Computed values

Formula; Case; Method; Remark; Summed spin population Σρ(N) [electrons]; Summed spin population Σρ(S) [electrons]; Summed spin population Σρ(Si) [electrons]
β-silicon nitride; S_{N} center, -2 charge state, spin-1/2, at the N site with 3 Si neighbors at an average distance of 1.74 Å, near-C1 symmetry; PBEsol on HSE06 geometries; this charge is never the stable one; 0.25; 0.13; 0.62